With PBEsol ΔSCF on r2SCAN geometries, we obtain for the (N_O–H_i) defect complex in hafnon (hafnium orthosilicate) (charge +2, atom: O with 1 N at 1.51 Å, 1 Si at 1.75 Å and 2 Hf at 2.42 to 2.43 Å, 1.5 Å from the defect) (remark: such values missed their lab check) a core-level O 1s binding-energy shift (relative to the perfect crystal) of 3.27 eV.
Calculations on thermal ALD of CoSi2 on Co/Si-terminated CoSi2(110) from Co2(CO)8, then SiH2I2 (doses: 10 Pa for 2 s then 100 Pa for 10 s, with 5 s purges) with a mean-field microkinetic model on r2SCAN+rVV10//rev-vdW-DF2 (worse than guessing on published processes) (remark: this model missed its lab check; growth from the precursor alone may be false; the model has no sink for the precursor's carbon, so any that stays limits growth; unlimited, CVD-like growth from an endless supply of gas, off the film's composition, with solid C favoured) yield a net Co growth per cycle (200 °C) of 0.82 atoms/nm², a net Si growth per cycle (200 °C) of 0.00 atoms/nm², a net Co growth per cycle (300 °C) of 7.8 atoms/nm², a net Si growth per cycle (300 °C) of 0.22 atoms/nm², a net Co growth per cycle (400 °C) of 70 atoms/nm² and a net Si growth per cycle (400 °C) of 6.2 atoms/nm².
With DD-r2SCAN, we obtain for Mn on a lattice site in cubic diamond (carbon) (total magnetic moment 2 μB for q = +1 and 1 μB for q = 0) a mass-weighted displacement ΔQ between the charge states (+1/0) of 0.20 amu^½ Å and a largest displacement of an atom between the charge states (+1/0) of 0.02 Å.
With LAK on r2SCAN geometries, we obtain for a Zn atom (bonded to 5 O; 3.12 Å from the defect) at interstitial H (charge -1; as a hydroxyl; nearest metals Zn at 2.4 Å, Zn at 2.4 Å, Ga at 2.5 Å, Zn at 2.9 Å and Zn at 3.1 Å) in amorphous GaZnO_x (Ga/Zn = 1/2) (remark: such values missed their lab check; a learned potential made the glass; metals trap two of the electrons, and in HSE06 such forms are almost never as stable as charge +1; includes a lasting rearrangement of the glass) a quadrupole coupling C_Q of ⁶⁷Zn of 15.9 MHz.
Calculations on B_i in molybdenum monophosphide (P-6m2, No. 187) (under 1 bar each of B2H6 and H2, if no compound forms) with RPBE on rescaled r2SCAN geometries (remark: not checked against measurements) yield a log10 of the solubility in B atoms per host atom (100 °C) of -26.2, a log10 of the solubility in B atoms per host atom (400 °C) of -12.3 and a log10 of the solubility in B atoms per host atom (800 °C) of -5.7.
With PBE0-D3(BJ)/SMD//B3LYP-D4, we obtain for the aqueous cleavage of the Si-P bond of SiH2(OH)-PH2 (a cluster model of phosphorus-doped silicon) by acid hydrolysis with H3O⁺ (3 further explicit waters, etchant at 1 mol/L, direct path with no adduct) (remark: this method missed its lab check; probably too high, as the hydronium must stay beside the bond) a Gibbs energy barrier at 25 °C (largest rise from the reactants or any minimum reached first) of 65.4 kJ/mol and a log10 of the Eyring rate per bond in s⁻¹ (25 °C, 1 mol/L of etchant) of 1.3.
Calculations on the (S_N–Zn_Ga) defect complex in wurtzite gallium(III) nitride (charge 0, Cs symmetry, local vibrational mode: the highest of 3, mainly a stretch of Ga-S, in a phonon gap) with PBEsol at r2SCAN's lattice (remark: its lab check passed, but had no case like this) yield a harmonic wavenumber of 403 cm-1.
Calculations on the reaction HI(g) → I(surface) + 1/2 H2(g) on bare Ir(100) following iodine adsorption, 6.8 × 10¹⁴ cm⁻² I added (1.18 nm² cell) with rev-vdW-DF2//r2SCAN+rVV10 (remark: r2SCAN+rVV10 missed its lab check) yield a mean reaction energy (from zero up to this coverage) of -1.87 eV.
Calculations on the Ag monomer at an A step (square microfacet) on Zr(0001) with RPBE (remark: the same calculation in r2SCAN+rVV10 missed its lab check on metal adatoms; the slab's magnetism may be an artefact) yield an adsorption energy at the step's foot, from the free atom (negative if bound) of -2.810 eV.
Calculations on gaseous TeCl(NiPr2) (name: chloro(diisopropylamido)tellurium) with G0W0@ωB97X-D3(BJ)//ωB97X-D3(BJ) (remark: not checked against measurements) yield a binding energy of occupied level 14 (counted from the highest, with levels of like energy grouped) of 15.8 eV, a binding energy of occupied level 15 (counted from the highest, with levels of like energy grouped) of 16.6 eV, a binding energy of occupied level 16 (counted from the highest, with levels of like energy grouped) of 17.7 eV, a binding energy of occupied level 17 (counted from the highest, with levels of like energy grouped) of 19.8 eV, a binding energy of occupied level 18 (counted from the highest, with levels of like energy grouped) of 20.1 eV and a binding energy of occupied level 19 (counted from the highest, with levels of like energy grouped) of 22.5 eV.
With PBEsol on r2SCAN geometries, we obtain for vacancy-assisted Sc migration in Nb4N3 (I4/mmm, No. 139) (on Nb's site, paired with a vacancy of Nb, rich limits set by the pure elements or spontaneous vacancies, ignoring other compounds) (remark: the same calculation in r2SCAN missed its lab check; diffusion in real samples may be far faster) an activation energy of diffusion with equilibrium vacancies (Nb-rich) of 5.90 eV and an activation energy of diffusion with equilibrium vacancies (N-rich) of 3.87 eV.
Calculations on a surface O atom (bonded to 2 H; accepting an H bond from O, donating an H bond to F; 0.2 Å below the adsorbate-free surface's top heavy atom) beside reacted HF (split into F (on Ga) and H2O (with OH from the slab, with no bond to the surface)) on β-phase Ga2O3 (010) facet with a hydroxyl layer of 5.8 terminally bound and 5.8 bridge-bonded OH per nm² (coverage 0.73 per nm²) with HSE06 ΔSCF on r2SCAN+rVV10 geometries (remark: its lab check passed, but had no case like this; other products may be lower) yield a core-level O 1s binding energy (from the vacuum level of the adsorbate-free surface, calibrated to one measured line) of 539.04 eV and a core-level O 1s binding-energy shift (relative to the substrate's own line) of 3.29 eV.
With HSE06, we obtain for interstitial Ti in cubic BAs (F-43m) (in the lowest form on its migration path) (remark: not checked against measurements) a lowest principal value of the elastic dipole (positive if it expands the crystal) (charge 0) of 12.2 eV, a middle principal value of the elastic dipole (positive if it expands the crystal) (charge 0) of 15.2 eV and a highest principal value of the elastic dipole (positive if it expands the crystal) (charge 0) of 15.2 eV.
With CCSD(T)//ωB97X-D3(BJ), we obtain for the gas-phase dissociative electron attachment e⁻ + SbPhCl2 → SbCl2 + Ph⁻ (remark: not checked against measurements) a thermochemical threshold energy at 0 K of 1.85 eV.
Calculations on an O atom (bonded to 2 Ga and 1 Zn; 2.90 Å from the defect) at an O vacancy holding one H (charge -1; as H on metal; the missing O was bonded to 1 Ga and 3 Zn; nearest metals Zn at 1.5 Å, Ga at 1.7 Å, Zn at 2.0 Å, Zn at 2.3 Å and Ga at 3.4 Å) in amorphous mixed oxide of indium, gallium and zinc in the atomic proportions 1:3:6 with r2SCAN (remark: not checked against measurements; a learned potential made the glass; metals trap two of the electrons, and in HSE06 such forms are almost never as stable as charge +1; without the cell's charged background, about 0.2 eV higher per unit of positive charge; with the core hole its sign may differ) yield an initial-state O 1s binding-energy shift (relative to its element's mean in the defect-free film) of -0.16 eV and an initial-state O 1s binding-energy shift (relative to the same atom without the defect) of -0.27 eV.
Calculations on the gas-phase protolysis Ta(OH)3Br2 + H2O → Ta(OH)4Br + HBr with ωB97X-D3(BJ) yield a Ta-Br distance (reacting bond in the first reactant) of 2.45 Å, a Ta-Br Mayer bond order (reacting bond in the first reactant) of 1.09, a Hirshfeld charge on the Ta in the first reactant of 0.73 e, a H-O distance (reacting bond in the second reactant) of 0.96 Å and a H-O Mayer bond order (reacting bond in the second reactant) of 1.00.
With PBE0-D3(BJ)//ωB97X-D3(BJ), we obtain for the gas-phase protolysis MoBr4 + (CH3)3CNH2 → Mo((CH3)3CNH)Br3 + HBr (remark: the same calculation in ωB97M-V missed its lab check on transition metals' reaction enthalpies) a reaction enthalpy at 298 K of 15.2 kJ/mol.
With r2SCAN+rVV10, we obtain for the 6-cation-layer free-standing (10-10) slab of hexagonal wurtzite ZnO (P63mc) (2×1 cell, bare, doped with 1 In for Zn and 1 N for O per 34 Å² cell, dopants in the middle layers) (remark: not checked against measurements) a shortest distance from In to N of 2.08 Å and a mean change in the bond vectors far from the dopants of 0.02 Å.
Calculations on Ta_V in vanadium mononitride (P-6m2, No. 187) (rich limits set by the pure elements or spontaneous vacancies, ignoring other compounds) with optB86b-vdW on r2SCAN geometries (remark: not checked against measurements) yield a solution energy (V-rich, Ta from bulk Ta) of 0.51 eV and a solution energy (N-rich, Ta from bulk Ta) of -2.22 eV.
With PBEsol with a finer k-mesh on r2SCAN+rVV10 geometries, we obtain for a ferroelectric o-phase (Pca21) HfO2 (001) layer between two grounded Ti-terminated TiN (111) contacts (8 cation planes thick, rock-salt TiN strained to fit the film, abrupt single-domain model, polarization counted from cubic fluorite, with 1/2 O added and 1/2 H added for each outermost cation at its top interface, polarized away from the top interface) (remark: not checked against measurements; includes any change in the interface's reconstruction) an energy change from the stoichiometric interface (relative to O2 and H2 at 0 K, uncorrected) of -5.65 eV per OH added.
With r2SCAN+rVV10, we obtain for a ferroelectric o-phase (Pca21) Hf0.5Zr0.5O2 (001) layer between two grounded Ti-terminated TiN (111) contacts (8 cation planes thick, ordered alloy, rock-salt TiN strained to fit the film, abrupt single-domain model, polarization counted from cubic fluorite, polarized from bottom to top, with one added O atom in the top electrode, one per 79 Å², neutral cell) (remark: not checked against measurements; an electrode reconstructed; the defect may be spread over several sites; the film became distorted at an interface) a distance from the added O to the nearest Ti (after relaxation) of 2.10 Å, a distance from the added O to the nearest O (after relaxation) of 2.88 Å and a distance from the added O to the nearest N (after relaxation) of 2.94 Å.
With r2SCAN, we obtain for an O atom (bonded to 2 Ga and 1 Zn; 3.27 Å from the defect) at an O vacancy holding one H (charge +1; as H on metal; the missing O was bonded to 2 Ga and 1 Zn; nearest metals Ga at 1.8 Å, Zn at 2.0 Å, Ga at 2.8 Å, Zn at 3.3 Å and Ga at 3.5 Å) in amorphous mixed oxide of indium, gallium and zinc in the atomic proportions 1:3:2 (remark: such values missed their lab check; a learned potential made the glass; includes a lasting rearrangement of the glass) a quadrupole coupling C_Q of ¹⁷O of 5.87 MHz and a field-gradient asymmetry η of 0.18.
With PBEsol on rescaled r2SCAN geometries, we obtain for a free-standing (110) slab, 1.88 nm thick, of platinum dialuminide (Fm-3m, No. 225) (9 atomic layers, 300 K, current along [001]) (remark: not checked against measurements) a ballistic conductance per width of 18.0 G₀/nm, a ballistic conductance per cross-sectional area of 0.742 ×10¹⁵ S/m², a ratio to the bulk's ballistic conductance per area of 0.805 and a ratio to the bulk's conductivity (at the same constant relaxation time) of 0.584.
With PBEsol, we obtain for Nb_3 on clean Ge(100)-p(2×2) with buckled dimers (lowest form found, unreacted with the surface) (remark: the same calculation in r2SCAN+rVV10 missed its lab check; may include a change of the surface itself; an atom lies within the surface; rests on an intact structure that is metastable against reacting with the surface; the program warned about an electronic state; the flat form isn't level) an energy to detach one atom as an isolated adatom of 0.85 eV.
Calculations on P migration by the interstitial mechanism in OsAl (Pm-3m) (under 1 bar of P2, as if the solution stayed dilute and no compound formed) with r2SCAN + harmonic transition-state theory (remark: not checked against measurements) yield a log10 of the permeability in atoms/(m s) (100 °C) of -27.2, a log10 of the permeability in atoms/(m s) (400 °C) of -7.2 and a log10 of the permeability in atoms/(m s) (800 °C) of 2.2.
Calculations on an interstitial Ru atom in amorphous hydrogenated silicon carbonitride, a-SiCN:H, containing 21 at.% H (mean over cells' lowest sites) with PBEsol on r2SCAN geometries (remark: not checked against measurements; the glass is a bond-switching model; the guest binds to a flaw of the glass in some cells; this method may prefer other sites; charge or spin leaves the guest in some cells; an electronic state is unsure) yield a transition level above valence band (0/-1) of 1.53 eV.
With r2SCAN, we obtain for an H atom (of a hydroxyl; nearest O at 0.974 and 2.00 Å; its O has In at 2.15 Å (which has 5 O), In at 2.17 Å (5 O)) at interstitial H (charge -1; as a hydroxyl; nearest metals In at 2.6 Å, In at 2.7 Å, In at 2.9 Å, In at 3.2 Å and In at 3.2 Å) in In2O3 (amorphous) (remark: such values missed their lab check, which had only other elements; a learned potential made the glass; metals trap two of the electrons, and in HSE06 such forms are almost never as stable as charge +1; includes a lasting rearrangement of the glass) a quadrupole coupling C_Q of ²H of 0.272 MHz and a field-gradient asymmetry η of 0.07.
Calculations on the (11-21)[1-100] symmetric tilt grain boundary in hcp Ru (pulled along its normal at 0 K with the lateral lattice held, 40-site bicrystal 4.7 Å across at its narrowest with boundaries 13 Å apart, 450 eV cutoff, strain counted from the clean bicrystal's length, tension positive) with RPBE (remark: not fully relaxed) yield a normal stress (at 13.5% strain) of 20.3 GPa and a normal stress (at 15% strain) of 21.4 GPa.
With r2SCAN molecular dynamics, we obtain for the recoil ejection of InF from the surface of HF-dosed clean amorphous InGaZnO4, 7.7 HF/nm² (kick along the outward normal to the group InF as a whole, which has 3 In-O and 2 In-F bonds to the surface and whose In lies 1.80 Å below the highest atom, 1.16 nm² cell at 0 K, one trajectory after a recoil of 8.361 eV, the departing fragment being the kicked atoms with any ligands that hung on them, less any that have broken away) (remark: may be off, as the trajectory didn't conserve energy well; a learned potential made the glass) a rise of the departing fragment (at 238.3 fs) of 3.50 Å, a rise of the departing fragment (at 301.3 fs) of 4.01 Å and a rise of the departing fragment (at 395.8 fs) of 4.51 Å.
Calculations on vacancy-assisted Nb migration in titanium monosilicide (Pnma, No. 62) (on Ti's site, paired with a vacancy of Ti, axes b < c < a, rich limits set by the pure elements or spontaneous vacancies, ignoring other compounds) with RPBE on r2SCAN geometries (remark: the same calculation in r2SCAN missed its lab check; diffusion in real samples may be far faster) yield an activation energy of diffusion with equilibrium vacancies (Ti-rich) of 6.66 eV and an activation energy of diffusion with equilibrium vacancies (Si-rich) of 5.18 eV.
With HSE06, we obtain for the (B_Al–Ca_Al) defect complex in wurtzite aluminium nitride (charge +1, spin 1, about C1 symmetry, nucleus: N with 3 Al at 1.90 to 1.92 Å and 1 Ca at 2.25 Å, 3.15 Å from the atom with the most spin) a principal ¹⁴N hyperfine value (smallest in size) of -6.60 MHz, a principal ¹⁴N hyperfine value (middle in size) of -6.76 MHz, a principal ¹⁴N hyperfine value (largest in size) of 46.2 MHz and a core-polarization part of the isotropic ¹⁴N hyperfine coupling of -17.5 MHz.
Calculations on the reaction H2O(g) → OH* + H* (dissociative adsorption; OH goes to the In atom and H to the As atom) at a threefold atom at the trench's edge and the dimer atom that it bears (bare In and bare As) on clean β2(2×4) reconstruction of InAs(001) (2.96 nm² cell) with transition-state theory on r2SCAN+rVV10 (remark: this method missed its lab check on barriers) yield a log10 of the rate of crossing the barrier in s⁻¹ (from the gas at 1 Torr, per free site, 400 °C) of -0.8, a log10 of the rate of crossing the barrier in s⁻¹ (from the gas at 1 Torr, per free site, 550 °C) of -0.1, a log10 of the rate of crossing the barrier in s⁻¹ (from the gas at 1 Torr, per free site, 700 °C) of 0.4, a log10 of the rate constant of crossing the barrier in s⁻¹ (from the adsorbed state, 400 °C) of 3.5, a log10 of the rate constant of crossing the barrier in s⁻¹ (from the adsorbed state, 550 °C) of 5.2 and a log10 of the rate constant of crossing the barrier in s⁻¹ (from the adsorbed state, 700 °C) of 6.4.